With binary-encounter-Bethe (BEB) theory on Hartree-Fock orbitals with an ωB97M-V threshold, we obtain for gaseous SnClI2 (name: chlorodiiodotin) (remark: not checked against measurements) an electron-impact ionization rate constant (Maxwellian EEDF, Te = 2 eV) of 7.3e-16 m³/s, an electron-impact ionization rate constant (Maxwellian EEDF, Te = 3 eV) of 5.5e-15 m³/s, an electron-impact ionization rate constant (Maxwellian EEDF, Te = 5 eV) of 3.2e-14 m³/s and an electron-impact ionization rate constant (Maxwellian EEDF, Te = 10 eV) of 1.5e-13 m³/s.

With binary-encounter-Bethe (BEB) theory on Hartree-Fock orbitals with an ωB97M-V threshold, we obtain for gaseous ZrO(OH)2 (name: dihydroxooxozirconium) (remark: not checked against measurements; Hartree-Fock's electronic state may differ from DFT's) an electron-impact ionization rate constant (Maxwellian EEDF, Te = 2 eV) of 1.7e-16 m³/s, an electron-impact ionization rate constant (Maxwellian EEDF, Te = 3 eV) of 1.5e-15 m³/s, an electron-impact ionization rate constant (Maxwellian EEDF, Te = 5 eV) of 1.1e-14 m³/s and an electron-impact ionization rate constant (Maxwellian EEDF, Te = 10 eV) of 5.8e-14 m³/s.

With binary-encounter-Bethe (BEB) theory on Hartree-Fock orbitals with an ωB97M-V threshold, we obtain for gaseous Ta(NtBu)(NEtMe)2 (name: (tert-butylimido)bis(ethylmethylamido)tantalum) (remark: not checked against measurements; Hartree-Fock's electronic state may differ from DFT's) an electron-impact ionization rate constant (Maxwellian EEDF, Te = 2 eV) of 1.6e-15 m³/s, an electron-impact ionization rate constant (Maxwellian EEDF, Te = 3 eV) of 9.4e-15 m³/s, an electron-impact ionization rate constant (Maxwellian EEDF, Te = 5 eV) of 5.3e-14 m³/s and an electron-impact ionization rate constant (Maxwellian EEDF, Te = 10 eV) of 2.6e-13 m³/s.

Calculations on gaseous SiCl2(SMe) (name: dichloro(methanethiolato)silicon) with binary-encounter-Bethe (BEB) theory on Hartree-Fock orbitals with an ωB97M-V threshold (remark: not checked against measurements) yield an electron-impact ionization rate constant (Maxwellian EEDF, Te = 2 eV) of 4.8e-16 m³/s, an electron-impact ionization rate constant (Maxwellian EEDF, Te = 3 eV) of 3.5e-15 m³/s, an electron-impact ionization rate constant (Maxwellian EEDF, Te = 5 eV) of 2.2e-14 m³/s and an electron-impact ionization rate constant (Maxwellian EEDF, Te = 10 eV) of 1.1e-13 m³/s.

With binary-encounter-Bethe (BEB) theory on Hartree-Fock orbitals with an ωB97M-V threshold, we obtain for gaseous HfCp2 (name: bis(cyclopentadienyl)hafnium) (remark: not checked against measurements; Hartree-Fock's electronic state may differ from DFT's; a ground state's spin is unsure) an electron-impact ionization rate constant (Maxwellian EEDF, Te = 2 eV) of 3.8e-15 m³/s, an electron-impact ionization rate constant (Maxwellian EEDF, Te = 3 eV) of 1.6e-14 m³/s, an electron-impact ionization rate constant (Maxwellian EEDF, Te = 5 eV) of 6.2e-14 m³/s and an electron-impact ionization rate constant (Maxwellian EEDF, Te = 10 eV) of 2.4e-13 m³/s.

With binary-encounter-Bethe (BEB) theory on Hartree-Fock orbitals with an ωB97M-V threshold, we obtain for gaseous SiI4 (name: silicon tetraiodide) (remark: not checked against measurements) an electron-impact ionization rate constant (Maxwellian EEDF, Te = 2 eV) of 1.2e-15 m³/s, an electron-impact ionization rate constant (Maxwellian EEDF, Te = 3 eV) of 8.7e-15 m³/s, an electron-impact ionization rate constant (Maxwellian EEDF, Te = 5 eV) of 4.9e-14 m³/s and an electron-impact ionization rate constant (Maxwellian EEDF, Te = 10 eV) of 2.1e-13 m³/s.

With binary-encounter-Bethe (BEB) theory on Hartree-Fock orbitals with an ωB97M-V threshold, we obtain for gaseous IrF5 (name: iridium pentafluoride) (remark: not checked against measurements; its ionization threshold is unsure; Hartree-Fock's electronic state may differ from DFT's) an electron-impact ionization rate constant (Maxwellian EEDF, Te = 2 eV) of 1.1e-17 m³/s, an electron-impact ionization rate constant (Maxwellian EEDF, Te = 3 eV) of 2e-16 m³/s, an electron-impact ionization rate constant (Maxwellian EEDF, Te = 5 eV) of 2.8e-15 m³/s and an electron-impact ionization rate constant (Maxwellian EEDF, Te = 10 eV) of 2.7e-14 m³/s.

With binary-encounter-Bethe (BEB) theory on Hartree-Fock orbitals with an ωB97M-V threshold, we obtain for gaseous Si(tBu)F2 (name: (tert-butyl)difluorosilicon) (remark: not checked against measurements) an electron-impact ionization rate constant (Maxwellian EEDF, Te = 2 eV) of 2.9e-16 m³/s, an electron-impact ionization rate constant (Maxwellian EEDF, Te = 3 eV) of 2.2e-15 m³/s, an electron-impact ionization rate constant (Maxwellian EEDF, Te = 5 eV) of 1.5e-14 m³/s and an electron-impact ionization rate constant (Maxwellian EEDF, Te = 10 eV) of 8.5e-14 m³/s.

Calculations on gaseous Mo(CO) (name: carbonylmolybdenum) with binary-encounter-Bethe (BEB) theory on Hartree-Fock orbitals with an ωB97M-V threshold (remark: not checked against measurements; Hartree-Fock's electronic state may differ from DFT's) yield an electron-impact ionization rate constant (Maxwellian EEDF, Te = 2 eV) of 9.4e-16 m³/s, an electron-impact ionization rate constant (Maxwellian EEDF, Te = 3 eV) of 4.6e-15 m³/s, an electron-impact ionization rate constant (Maxwellian EEDF, Te = 5 eV) of 2e-14 m³/s and an electron-impact ionization rate constant (Maxwellian EEDF, Te = 10 eV) of 7.7e-14 m³/s.

Calculations on gaseous Hf(OMe)4(PH3) (name: tetramethoxo(phosphine)hafnium) with binary-encounter-Bethe (BEB) theory on Hartree-Fock orbitals with an ωB97M-V threshold (remark: not checked against measurements; Hartree-Fock's electronic state may differ from DFT's) yield an electron-impact ionization rate constant (Maxwellian EEDF, Te = 2 eV) of 4.4e-16 m³/s, an electron-impact ionization rate constant (Maxwellian EEDF, Te = 3 eV) of 3.9e-15 m³/s, an electron-impact ionization rate constant (Maxwellian EEDF, Te = 5 eV) of 2.8e-14 m³/s and an electron-impact ionization rate constant (Maxwellian EEDF, Te = 10 eV) of 1.6e-13 m³/s.

Calculations on gaseous SiMe2(OH)2 (name: dihydroxydimethylsilane) with binary-encounter-Bethe (BEB) theory on Hartree-Fock orbitals with an ωB97M-V threshold (remark: not checked against measurements) yield an electron-impact ionization rate constant (Maxwellian EEDF, Te = 2 eV) of 1.3e-16 m³/s, an electron-impact ionization rate constant (Maxwellian EEDF, Te = 3 eV) of 1.4e-15 m³/s, an electron-impact ionization rate constant (Maxwellian EEDF, Te = 5 eV) of 1.1e-14 m³/s and an electron-impact ionization rate constant (Maxwellian EEDF, Te = 10 eV) of 6.9e-14 m³/s.

Calculations on gaseous Ge(CH2SiMe3)Cl3 (name: trichloro(trimethylsilylmethyl)germane) with binary-encounter-Bethe (BEB) theory on Hartree-Fock orbitals with an ωB97M-V threshold (remark: not checked against measurements) yield an electron-impact ionization rate constant (Maxwellian EEDF, Te = 2 eV) of 3.3e-16 m³/s, an electron-impact ionization rate constant (Maxwellian EEDF, Te = 3 eV) of 3.6e-15 m³/s, an electron-impact ionization rate constant (Maxwellian EEDF, Te = 5 eV) of 2.8e-14 m³/s and an electron-impact ionization rate constant (Maxwellian EEDF, Te = 10 eV) of 1.7e-13 m³/s.

With binary-encounter-Bethe (BEB) theory on Hartree-Fock orbitals with an ωB97M-V threshold, we obtain for gaseous P(NH2)2 (name: diamidophosphorus) (remark: not checked against measurements) an electron-impact ionization rate constant (Maxwellian EEDF, Te = 2 eV) of 7.8e-16 m³/s, an electron-impact ionization rate constant (Maxwellian EEDF, Te = 3 eV) of 3.8e-15 m³/s, an electron-impact ionization rate constant (Maxwellian EEDF, Te = 5 eV) of 1.7e-14 m³/s and an electron-impact ionization rate constant (Maxwellian EEDF, Te = 10 eV) of 7.1e-14 m³/s.

With binary-encounter-Bethe (BEB) theory on Hartree-Fock orbitals with an ωB97M-V threshold, we obtain for gaseous BCl(NH2) (name: amidochloroboron) (remark: not checked against measurements) an electron-impact ionization rate constant (Maxwellian EEDF, Te = 2 eV) of 2.8e-16 m³/s, an electron-impact ionization rate constant (Maxwellian EEDF, Te = 3 eV) of 1.9e-15 m³/s, an electron-impact ionization rate constant (Maxwellian EEDF, Te = 5 eV) of 1.1e-14 m³/s and an electron-impact ionization rate constant (Maxwellian EEDF, Te = 10 eV) of 5.4e-14 m³/s.

With binary-encounter-Bethe (BEB) theory on Hartree-Fock orbitals with an ωB97M-V threshold, we obtain for gaseous TaCl4(NH2) (name: amidotetrachlorotantalum) (remark: not checked against measurements; Hartree-Fock's electronic state may differ from DFT's) an electron-impact ionization rate constant (Maxwellian EEDF, Te = 2 eV) of 2.4e-16 m³/s, an electron-impact ionization rate constant (Maxwellian EEDF, Te = 3 eV) of 2.5e-15 m³/s, an electron-impact ionization rate constant (Maxwellian EEDF, Te = 5 eV) of 2e-14 m³/s and an electron-impact ionization rate constant (Maxwellian EEDF, Te = 10 eV) of 1.2e-13 m³/s.

With binary-encounter-Bethe (BEB) theory on Hartree-Fock orbitals with an ωB97M-V threshold, we obtain for gaseous C6HF5 (name: pentafluorobenzene) (remark: not checked against measurements) an electron-impact ionization rate constant (Maxwellian EEDF, Te = 2 eV) of 1.9e-16 m³/s, an electron-impact ionization rate constant (Maxwellian EEDF, Te = 3 eV) of 1.5e-15 m³/s, an electron-impact ionization rate constant (Maxwellian EEDF, Te = 5 eV) of 1e-14 m³/s and an electron-impact ionization rate constant (Maxwellian EEDF, Te = 10 eV) of 6.3e-14 m³/s.

Calculations on gaseous SiHClBrI (name: bromochloroiodosilane) with binary-encounter-Bethe (BEB) theory on Hartree-Fock orbitals with an ωB97M-V threshold (remark: not checked against measurements) yield an electron-impact ionization rate constant (Maxwellian EEDF, Te = 2 eV) of 4.3e-16 m³/s, an electron-impact ionization rate constant (Maxwellian EEDF, Te = 3 eV) of 3.6e-15 m³/s, an electron-impact ionization rate constant (Maxwellian EEDF, Te = 5 eV) of 2.3e-14 m³/s and an electron-impact ionization rate constant (Maxwellian EEDF, Te = 10 eV) of 1.2e-13 m³/s.

With binary-encounter-Bethe (BEB) theory on Hartree-Fock orbitals with an ωB97M-V threshold, we obtain for gaseous Al(NEt2)3 (name: tris(diethylamido)aluminium) (remark: not checked against measurements) an electron-impact ionization rate constant (Maxwellian EEDF, Te = 2 eV) of 1.1e-15 m³/s, an electron-impact ionization rate constant (Maxwellian EEDF, Te = 3 eV) of 7.9e-15 m³/s, an electron-impact ionization rate constant (Maxwellian EEDF, Te = 5 eV) of 5e-14 m³/s and an electron-impact ionization rate constant (Maxwellian EEDF, Te = 10 eV) of 2.7e-13 m³/s.

Calculations on gaseous SnH2F2 (name: difluorodihydridotin) with binary-encounter-Bethe (BEB) theory on Hartree-Fock orbitals with an ωB97M-V threshold (remark: not checked against measurements) yield an electron-impact ionization rate constant (Maxwellian EEDF, Te = 2 eV) of 3.5e-17 m³/s, an electron-impact ionization rate constant (Maxwellian EEDF, Te = 3 eV) of 4.5e-16 m³/s, an electron-impact ionization rate constant (Maxwellian EEDF, Te = 5 eV) of 4.2e-15 m³/s and an electron-impact ionization rate constant (Maxwellian EEDF, Te = 10 eV) of 2.9e-14 m³/s.

With binary-encounter-Bethe (BEB) theory on Hartree-Fock orbitals with an ωB97M-V threshold, we obtain for gaseous InMe2(NH2) (name: amidodimethylindium) (remark: not checked against measurements) an electron-impact ionization rate constant (Maxwellian EEDF, Te = 2 eV) of 5.7e-16 m³/s, an electron-impact ionization rate constant (Maxwellian EEDF, Te = 3 eV) of 3.7e-15 m³/s, an electron-impact ionization rate constant (Maxwellian EEDF, Te = 5 eV) of 2.1e-14 m³/s and an electron-impact ionization rate constant (Maxwellian EEDF, Te = 10 eV) of 9.7e-14 m³/s.

Calculations on gaseous SiCl3(NEt2) (name: trichloro(diethylamino)silane) with binary-encounter-Bethe (BEB) theory on Hartree-Fock orbitals with an ωB97M-V threshold (remark: not checked against measurements) yield an electron-impact ionization rate constant (Maxwellian EEDF, Te = 2 eV) of 3.8e-16 m³/s, an electron-impact ionization rate constant (Maxwellian EEDF, Te = 3 eV) of 3.5e-15 m³/s, an electron-impact ionization rate constant (Maxwellian EEDF, Te = 5 eV) of 2.6e-14 m³/s and an electron-impact ionization rate constant (Maxwellian EEDF, Te = 10 eV) of 1.5e-13 m³/s.

With binary-encounter-Bethe (BEB) theory on Hartree-Fock orbitals with an ωB97M-V threshold, we obtain for gaseous AuBr2 (name: gold dibromide) (remark: not checked against measurements; Hartree-Fock's electronic state may differ from DFT's) an electron-impact ionization rate constant (Maxwellian EEDF, Te = 2 eV) of 2.9e-16 m³/s, an electron-impact ionization rate constant (Maxwellian EEDF, Te = 3 eV) of 2.6e-15 m³/s, an electron-impact ionization rate constant (Maxwellian EEDF, Te = 5 eV) of 1.7e-14 m³/s and an electron-impact ionization rate constant (Maxwellian EEDF, Te = 10 eV) of 9e-14 m³/s.

Calculations on gaseous FNO (name: nitrosyl fluoride) with binary-encounter-Bethe (BEB) theory on Hartree-Fock orbitals with an ωB97M-V threshold (remark: not checked against measurements) yield an electron-impact ionization rate constant (Maxwellian EEDF, Te = 2 eV) of 1.1e-17 m³/s, an electron-impact ionization rate constant (Maxwellian EEDF, Te = 3 eV) of 1.6e-16 m³/s, an electron-impact ionization rate constant (Maxwellian EEDF, Te = 5 eV) of 1.7e-15 m³/s and an electron-impact ionization rate constant (Maxwellian EEDF, Te = 10 eV) of 1.4e-14 m³/s.

With binary-encounter-Bethe (BEB) theory on Hartree-Fock orbitals with an ωB97M-V threshold, we obtain for gaseous PbCl4 (name: lead tetrachloride) (remark: not checked against measurements; too low, as an outer core shell is left out) an electron-impact ionization rate constant (Maxwellian EEDF, Te = 2 eV) of 2e-16 m³/s, an electron-impact ionization rate constant (Maxwellian EEDF, Te = 3 eV) of 2.2e-15 m³/s, an electron-impact ionization rate constant (Maxwellian EEDF, Te = 5 eV) of 1.8e-14 m³/s and an electron-impact ionization rate constant (Maxwellian EEDF, Te = 10 eV) of 1e-13 m³/s.

With binary-encounter-Bethe (BEB) theory on Hartree-Fock orbitals with an ωB97M-V threshold, we obtain for gaseous CoH (name: cobalt monohydride) (remark: not checked against measurements; Hartree-Fock's electronic state may differ from DFT's) an electron-impact ionization rate constant (Maxwellian EEDF, Te = 2 eV) of 4e-16 m³/s, an electron-impact ionization rate constant (Maxwellian EEDF, Te = 3 eV) of 2.2e-15 m³/s, an electron-impact ionization rate constant (Maxwellian EEDF, Te = 5 eV) of 1e-14 m³/s and an electron-impact ionization rate constant (Maxwellian EEDF, Te = 10 eV) of 3.9e-14 m³/s.

Calculations on gaseous Mo(NtBu)2(NH2) (name: amidobis(tert-butylimido)molybdenum) with binary-encounter-Bethe (BEB) theory on Hartree-Fock orbitals with an ωB97M-V threshold (remark: not checked against measurements; Hartree-Fock's electronic state may differ from DFT's) yield an electron-impact ionization rate constant (Maxwellian EEDF, Te = 2 eV) of 8.6e-16 m³/s, an electron-impact ionization rate constant (Maxwellian EEDF, Te = 3 eV) of 6.1e-15 m³/s, an electron-impact ionization rate constant (Maxwellian EEDF, Te = 5 eV) of 3.9e-14 m³/s and an electron-impact ionization rate constant (Maxwellian EEDF, Te = 10 eV) of 2.1e-13 m³/s.

With binary-encounter-Bethe (BEB) theory on Hartree-Fock orbitals with an ωB97M-V threshold, we obtain for gaseous AlMe(O2CH) (name: (formato)(methyl)aluminium) (remark: not checked against measurements) an electron-impact ionization rate constant (Maxwellian EEDF, Te = 2 eV) of 6.5e-16 m³/s, an electron-impact ionization rate constant (Maxwellian EEDF, Te = 3 eV) of 3.3e-15 m³/s, an electron-impact ionization rate constant (Maxwellian EEDF, Te = 5 eV) of 1.6e-14 m³/s and an electron-impact ionization rate constant (Maxwellian EEDF, Te = 10 eV) of 7.3e-14 m³/s.

With binary-encounter-Bethe (BEB) theory on Hartree-Fock orbitals with an ωB97M-V threshold, we obtain for gaseous Si(NHtBu)2 (name: bis(tert-butylamido)silicon) (remark: not checked against measurements) an electron-impact ionization rate constant (Maxwellian EEDF, Te = 2 eV) of 9e-16 m³/s, an electron-impact ionization rate constant (Maxwellian EEDF, Te = 3 eV) of 6.2e-15 m³/s, an electron-impact ionization rate constant (Maxwellian EEDF, Te = 5 eV) of 3.8e-14 m³/s and an electron-impact ionization rate constant (Maxwellian EEDF, Te = 10 eV) of 1.9e-13 m³/s.

With binary-encounter-Bethe (BEB) theory on Hartree-Fock orbitals with an ωB97M-V threshold, we obtain for gaseous TiCl3 (name: titanium trichloride) (remark: not checked against measurements; Hartree-Fock's electronic state may differ from DFT's) an electron-impact ionization rate constant (Maxwellian EEDF, Te = 2 eV) of 3e-16 m³/s, an electron-impact ionization rate constant (Maxwellian EEDF, Te = 3 eV) of 2.5e-15 m³/s, an electron-impact ionization rate constant (Maxwellian EEDF, Te = 5 eV) of 1.7e-14 m³/s and an electron-impact ionization rate constant (Maxwellian EEDF, Te = 10 eV) of 8.9e-14 m³/s.

With binary-encounter-Bethe (BEB) theory on Hartree-Fock orbitals with an ωB97M-V threshold, we obtain for gaseous WF(NH2) (name: amidofluorotungsten) (remark: not checked against measurements; Hartree-Fock's electronic state may differ from DFT's; a ground state's spin is unsure) an electron-impact ionization rate constant (Maxwellian EEDF, Te = 2 eV) of 5.4e-16 m³/s, an electron-impact ionization rate constant (Maxwellian EEDF, Te = 3 eV) of 3.1e-15 m³/s, an electron-impact ionization rate constant (Maxwellian EEDF, Te = 5 eV) of 1.5e-14 m³/s and an electron-impact ionization rate constant (Maxwellian EEDF, Te = 10 eV) of 6.6e-14 m³/s.

Calculations on gaseous SnMe3Br (name: bromotrimethyltin) with binary-encounter-Bethe (BEB) theory on Hartree-Fock orbitals with an ωB97M-V threshold (remark: not checked against measurements) yield an electron-impact ionization rate constant (Maxwellian EEDF, Te = 2 eV) of 5.3e-16 m³/s, an electron-impact ionization rate constant (Maxwellian EEDF, Te = 3 eV) of 4.2e-15 m³/s, an electron-impact ionization rate constant (Maxwellian EEDF, Te = 5 eV) of 2.6e-14 m³/s and an electron-impact ionization rate constant (Maxwellian EEDF, Te = 10 eV) of 1.3e-13 m³/s.

Calculations on gaseous AlMe2(CH2Ph) (name: (benzyl)dimethylaluminium) with binary-encounter-Bethe (BEB) theory on Hartree-Fock orbitals with an ωB97M-V threshold (remark: not checked against measurements) yield an electron-impact ionization rate constant (Maxwellian EEDF, Te = 2 eV) of 8.9e-16 m³/s, an electron-impact ionization rate constant (Maxwellian EEDF, Te = 3 eV) of 6e-15 m³/s, an electron-impact ionization rate constant (Maxwellian EEDF, Te = 5 eV) of 3.5e-14 m³/s and an electron-impact ionization rate constant (Maxwellian EEDF, Te = 10 eV) of 1.7e-13 m³/s.